r2SCAN+rVV10 predicts that Ca₂Ga₂O₂Se₃ (space group P3̄m1) has an E_f of -1.89 eV/atom.
HSE gives Na3AgSe2 (space group P-4m2) an E_f of -0.93 eV/atom.
r²SCAN gives CaCdN (space group P4/nmm) an E_f of -0.53 eV/atom.
HSE gives NaAlH4 (space group I41/a) an E_f of -0.17 eV/atom. Measurements on it find a formation enthalpy of -115.5 kJ/mol, or -0.1995 eV/atom (298 K).
r2SCAN+rVV10 gives Ba₂ZrTiS₆ (space group I4) an E_f of -2.05 eV/atom.
r2SCAN+rVV10 predicts that MgF2 (space group C2/m) has an E_f of -3.83 eV/atom. In the lab, MgF2 (sellaite, P42/mnm) shows a formation enthalpy of -1102 kJ/mol (298.15 K).
r²SCAN predicts that LaB₂C₄ (space group C2/c) has an E_f of -0.34 eV/atom.
r2SCAN+rVV10 gives LaHgI3Br2 (space group Pm) an E_f of -1.32 eV/atom.